First-principles data

The reaction BH3(g) → BH2* + H* (dissociative adsorption) at two neighbouring rebonded atoms at a step's foot (bare Ge and bare Ge) on otherwise hydrogen-covered silicon (001)-(2×1) surface with SB steps in the rebonded configuration (surface supercell of 4.73 nm²) was studied in r2SCAN+rVV10 (remark: the saddle covers only a later part of the step), where its d(B–Ge) at the TS (bond formed) equals 2.10 Å, its d(H–Ge) at the TS (bond formed) equals 1.64 Å, its transition-state interatomic distance of the B–H bond broken in the reaction equals 1.72 Å and its lower bound on ν_imag at the transition state equals 324 cm⁻¹.
Within r2SCAN+rVV10, the reaction BCl3(g) + H* → BCl2* + HCl(g) (exchange with a surface group; the two bonds swap partners) at a surface Ge atom on H-terminated Ge(001)-(2×1) (surface supercell of 2.56 nm²) is found to have a d(B–Ge) at the TS (bond formed) of 2.22 Å, a d(Cl–H) at the TS (bond formed) of 1.57 Å, a transition-state interatomic distance of the Ge–H bond broken in the reaction of 1.97 Å, a transition-state interatomic distance of the B–Cl bond broken in the reaction of 2.35 Å and a lower bound on ν_imag at the transition state of 636 cm⁻¹.